* β-Ga2O3(100) surface (space group C2/m), 6.1 Å slab: HSE06@PBE ionization potential 8.4 eV
* MgMnZn2Cl8, 2D form: PBEsol ionization potential 6.4 eV